First-principles data

formula	space group	system	theory	remark	result
non-crystalline InGaZnO4 formed by cooling at 270 kelvin per picosecond	-	O atom (bonded to 2 In and 1 Zn; 3.08 Å from the defect) at an O vacancy holding one H (charge +1; as H on metal; the missing O was bonded to 2 In and 1 Ga; nearest metals Ga at 1.5 Å, In at 2.2 Å, In at 2.7 Å, Ga at 3.5 Å and Ga at 3.6 Å)	r²SCAN	not checked against measurements; a learned potential made the glass; without the cell's charged background, about 0.2 eV higher per unit of positive charge; with the core hole its sign may differ	initial-state ΔBE(O 1s) vs. the O mean in the defect-free film -0.40 eV; O 1s BE shift (initial state only, same atom, defective minus pristine) -0.02 eV
Ni substituting for Al at the Σ3 (111)[1-10] symmetric tilt grain boundary in CsCl-type RuAl	-	one solute atom per 0.62 nm²	RPBE	not checked against measurements	min E_seg vs. substitutional solute in bulk RuAl (E_seg < 0: segregation favored) -0.31 eV
bare W(110) surface	-	reaction PhCOOH → C7H5O2* + H* (by O-H scission; PhCOOH = benzoic acid), A = 1.13 nm², P = 10 Pa	transition-state theory on r2SCAN+rVV10	this method missed its lab check on sticking probabilities	log10(net TOF / s⁻¹) at 150 °C, without competing reactions 4.4; log10(net TOF / s⁻¹) at 250 °C, without competing reactions 4.3; log10(net TOF / s⁻¹) at 350 °C, without competing reactions 4.3; log10(net TOF / s⁻¹) at 450 °C, without competing reactions 4.2
sublimation Al2(OSiMe3)2Cl4(s) → Al2(OSiMe3)2Cl4(g)	-	molecular solid, P21/c, 2 f.u. per primitive cell	PBE0-D4//rev-vdW-DF2	the same calculation in rev-vdW-DF2 missed its lab check on differences between like compounds	E_sub (no ZPE or thermal corrections) 106.3 kJ mol⁻¹; molar sublimation enthalpy Δ_subH_m(298 K) 101.6 kJ mol⁻¹; ΔE_disp (D4 part of the static sublimation energy) 109.3 kJ mol⁻¹
reaction Co(iPr-amd)* → Co(CH3CH(CH2)NC(CH3)NCH(CH3)CH3)* + H* on Al/Co-terminated CoAl(110)	-	iPr-amd: N,N'-diisopropylacetamidinate	RPBE//rev-vdW-DF2	this method puts whole depositions too far uphill; the program warned about an electronic state	reaction energy relative to isolated adsorbed species, without coadsorbate interactions -0.45 eV
Ta2N	P-31m	Au_i	optB86b-vdW on r2SCAN geometries	not checked against measurements	Au defect formation energy (reference: elemental bulk Au) 7.08 eV
TiSi2	Fddd	F at a vacancy trap on the Ti sublattice, F coordination: 1 Si + 1 Ti, vacancy E_f included, F ref.: HF with H2 evolved, Ti ref.: pure element	r2SCAN+rVV10 on rescaled r2SCAN geometries	not checked against measurements	dissolution energy neglecting zero-point vibrations 5.03 eV; solution energy E_sol with r²SCAN ZPE 4.97 eV
CaAu	Cmcm	r2SCAN structure, axes a < c < b	r2SCAN with spin–orbit coupling + Boltzmann transport with a constant mean free path	the same calculation in r2SCAN missed its lab check	apparent carrier concentration from the magnitude of the mean Hall coefficient at 295 K 21.2 ×10²² cm⁻³; μH(295 K) per nm of mean free path 0.207 cm2/V·s
conversion of adsorbed TaF5 and adsorbed AlCl2 into adsorbed TaF4 and adsorbed AlCl2F on Al-terminated Al3Ta(110)	-	-	rev-vdW-DF2	-	length of the breaking Ta-F bond in the transition state 2.52 Å; F···Al distance in the TS geometry (bond making) 2.57 Å; absolute value of the transition-state imaginary frequency, frozen slab 149 cm^-1; net Bader charge of the adsorbate at the transition state -2.59 e; ZPE(TS) − ZPE(reactant state) -0.01 eV
NiSi	Pnma	interstitial B	PBEsol + defect scattering theory	not checked against measurements	isotropic average of the dilute-limit defect resistivity per at.% 11.2 μΩ cm per at.%
diamond (C)	-	Mn at a substitutional site, charge -1, no free-carrier scattering, 1e20 defects/cm³	PBEsol (partly with r2SCAN force constants) + T-matrix and Boltzmann transport	the same calculation in r2SCAN missed its lab check on dopants that give free carriers; from a small supercell, whose images affect the defect strongly	lattice thermal conductivity (LTC) at T = 200 K 1060 W/(m K); lattice thermal conductivity (LTC) at T = 400 K 515 W/(m K); lattice thermal conductivity (LTC) at T = 600 K 432 W/(m K)
an O vacancy holding two H in amorphous In-Zn oxide (In:Zn = 1:3)	-	7 sampled sites that can trap electrons, Fermi level at the conduction band minimum	HISS	a learned potential made the glass; not checked against measurements	proportion of sites with equilibrium charge state +2 100 %